Within r2SCAN+rVV10, chalcopyrite silver aluminium telluride is found to have a sum of the 0 K compliance matrix elements S11 and S12 of 21.8 1/TPa, an elastic compliance S13 at 0 K of -15.3 1/TPa and an elastic compliance S33 at 0 K of 38.0 1/TPa.

Within r2SCAN+U, manganese orthoarsenate [P2₁/c] (T = 300 K) is found to have a lattice thermal conductivity along the a axis of 1.4 W/mK, a lattice thermal conductivity along the b axis of 1.5 W/mK and a LTC along the c-axis of 1.1 W/mK.

RbBe2(BO3)F2 [R32] was studied in r²SCAN, where its specific heat at constant volume at 298 K equals 0.697 kJ/(kg K).

Within r²SCAN, CoIn3 [P42/mnm] is found to have an electron–phonon coupling constant λ of 0.20, a percentage of the electron-phonon coupling constant λ from the three lowest branches of 14 %, a superconducting Tc of 0.00 K, an anisotropic superconducting transition temperature of 0.00 K, a renormalized Sommerfeld coefficient γ0(1 + λep) of 2.5 mJ/(K² mol of formula units) and a N(EF) for both spins of 0.22 per eV per atom.